## PtAl₄ (Cmmm, orthorhombic)
r2SCAN meta-GGA results
G: 34 GPa
Young's modulus: 94 GPa

## PaO₂Br (Cmcm, orthorhombic)
r2SCAN meta-GGA results
G: 25 GPa
Young's modulus: 63 GPa

## LiGaTi₂O₆ (C2/m, monoclinic)
DFT (PBEsol) results
G: 65 GPa
Young's modulus: 165 GPa

## CuMoO4-III (P-1)
r2SCAN+U results
G: 54 GPa
Young's modulus: 139 GPa

## ZnB₄N₄ (P3̄m1, trigonal)
r2SCAN meta-GGA results
G: 80 GPa
Young's modulus: 195 GPa

## RaNd2BeO5 (I4/mcm)
r2SCAN meta-GGA results
G: 81 GPa
Young's modulus: 205 GPa

## Mo₂GaB (P6₃/mmc, hexagonal)
DFT (PBEsol) results
G: 105 GPa
Young's modulus: 269 GPa

## Ba₂Sc₂O₅ (P4/mmm, tetragonal)
r2SCAN meta-GGA results
G: 50 GPa
Young's modulus: 132 GPa

## MgThSe3 (Cmcm)
r2SCAN meta-GGA results
G: 35 GPa
Young's modulus: 91 GPa

## NiNb₂O₆ (P2₁/c, monoclinic)
r2SCAN+U results
G: 71 GPa
Young's modulus: 186 GPa

## Ti2OTe2 (I4/mmm)
r2SCAN+D4 results
G: 29 GPa
Young's modulus: 70 GPa

## CaIr₆Si₄ (P6̄m2, hexagonal)
r2SCAN meta-GGA results
G: 111 GPa
Young's modulus: 289 GPa

## K2Ba3Ta2W2O15 (P-3m1)
r2SCAN meta-GGA results
G: 70 GPa
Young's modulus: 179 GPa

## Cu₄Co₃RhO₈ (R3̄m, rhombohedral)
r2SCAN+U results
G: 66 GPa
Young's modulus: 178 GPa

## CoFe₂Te₃ (Imm2, orthorhombic)
r2SCAN meta-GGA results
G: 15 GPa
Young's modulus: 41 GPa

## Fe2Ga3N5 (Cmc21)
r2SCAN meta-GGA results
G: 88 GPa
Young's modulus: 228 GPa